Simulation summary

hexagonal La$_2$O$_3$(0001) hydroxylated to 10.0 OH groups per nm², band of the bend of OH bonded to three La (the highest in wavenumber of 4 such; one mode per cell) at the reacting site before the step O-H* + HfCl4 → O-HfCl3* + HCl, 1.2 nm² cell | GGA-PBEsol (remark: not checked against measurements; one of several forms of this termination; rough, from few k-points) | infrared intensity (per cell, summed over both in-plane directions): 95 km/mol
1L-SnS$_2$ on polar 1L-CuGaP$_2$Se$_6$, √3×√3 on 1×1 cells, rotated by 30°, the polar layer strained to fit, the polar layer's dipole away from SnS2, which lies on its side without the Cu | rev-vdW-DF2 with spin-orbit coupling (remark: not checked against measurements) | valence band maximum relative to the vacuum above (at Γ in the supercell's folded zone): -6.016 eV | share of the valence band maximum on layer 1 from the bottom: 100 % | share of the valence band maximum on layer 2 from the bottom: 0.00 % | conduction band minimum relative to the vacuum above (at M in the supercell's folded zone): -5.413 eV | share of the conduction band minimum on layer 1 from the bottom: 8 % | share of the conduction band minimum on layer 2 from the bottom: 92 %